HfZrO4 (Pc, No. 7), defect pair of N replacing O and N replacing O, polar orthorhombic phase, Hf and Zr in alternate (001) planes, charge +3, at a 3-fold site of O and a 4-fold site of O, C1 symmetry, local vibrational mode: the only one, mainly a stretch of N-N; r2SCAN meta-GGA (remark: its lab check passed, but had no case like this); ¹⁴N → ¹⁵N isotope shift of the harmonic frequency with both defect N atoms substituted -65.0 cm⁻¹
wurtzite ZnS alloyed with Cd at 8.33% of the cation sites, zero stress, single Zn44Cd4S48 SQS, homogeneous polarization switching via the nonpolar h-BN-like phase; r2SCAN meta-GGA (remark: the same calculation in r2SCAN+rVV10 missed its lab check; real films switch at far lower fields); intrinsic coercive field from max. dE/dP along the path, forward switching 30.2 MV/cm; intrinsic coercive field for backward switching, from the steepest slope of the energy path 30.3 MV/cm